{"formula": "2H-PbI2", "case": "substitutional Ga impurity at the Pb site, doped at 1 in 9, biaxially strained by -0.75% in the (0001) plane", "xc": "PBE+D3(BJ)", "substitution energy [eV]": 1.18}
{"formula": "AlN", "case": "(10-10)-oriented surface, t_film = 13.5 Å", "xc": "PBE", "ionization potential [eV]": 5.64, "experimental value": "AlN (P63mc): ionisation energy 9.5 eV (air-exposed epitaxial film, unchanged after sputter and anneal, synchrotron ARUPS)"}
{"formula": "Mg7La", "sg": "P4/mmm", "case": "neutral Mg self-interstitial, 64-atom supercell at +2% equibiaxial strain parallel to (001), La-rich growth conditions", "xc": "MACE-MPA-0 (machine-learned potential)", "defect formation energy [eV]": 2.22}
{"formula": "TaSSe", "sg": "P3m1", "case": "substitutional I impurity at the Se site (site 4 of 4), sublattice concentration 1/12", "xc": "PBE+D3(BJ)", "substitution energy [eV]": 0.06}